Calculations on δ-Ni5Ga3 (a < b setting) with RPBE (remark: not checked against measurements) yield a product ρλ of resistivity and mean free path (constant mean free path, along a) of 11.7 ×10⁻¹⁶ Ω m², a product ρλ of resistivity and mean free path (constant mean free path, along b) of 16.2 ×10⁻¹⁶ Ω m², a product ρλ of resistivity and mean free path (constant mean free path, along c) of 13.0 ×10⁻¹⁶ Ω m² and a product ρλ of resistivity and mean free path (constant mean free path, averaged over directions) of 13.4 ×10⁻¹⁶ Ω m².
With HSE06 on r²SCAN+rVV10 geometries, we obtain for Hf0.5Zr0.5O2 (polar orthorhombic, Pca2_1) co-doped with Y on 6.25% and Ce on 3.12% of cation sites, with charge-compensating vacancies on 1.56% of the O sublattice (zero stress, single Zr15Hf14Y2CeO63 SQS cell, homogeneous polarization switching with polar and spacer layers interchanged) (remark: not checked against measurements) a switching barrier of 41.5 meV per formula unit.
With r²SCAN+rVV10, we obtain for a vacancy of Pt beside a vacancy of Se in free-standing monolayer 1T-PtSe2 (remark: depends on the cell's size; not checked against measurements) a formation energy when neutral (from fcc Pt and solid Se) of 4.56 eV, a formation energy when neutral (Pt-rich) of 4.03 eV and a formation energy when neutral (Se-rich) of 3.50 eV.
With ωB97M-V/SMD//B3LYP-D4 with no outer waters, we obtain for aqueous [Fe(C3H4N2)(H2O)5]²⁺ (octahedral, quintet, ligand bound by 1 ring N, protonated at ring N; ligand, in any protonation state: pyrazole) a HOMO energy of -8.914 eV, a LUMO energy (may be a diffuse state) of 0.374 eV, a continuum solvation energy of -827.3 kJ/mol and a dipole moment (about the center of mass) of 10.05 D.